Computed values

## negatively charged NV defect in cubic SiC with germanium in the cap position and tin in the side and back positions at a strain of (0%, +2%, +2%)
VASP (PBE) results
zero-field splitting D: 1709 MHz
rhombic splitting E: 57.1 MHz
contact coupling a of ¹³C at C1: 102 MHz
dipolar coupling b of ¹³C at C1: 18.1 MHz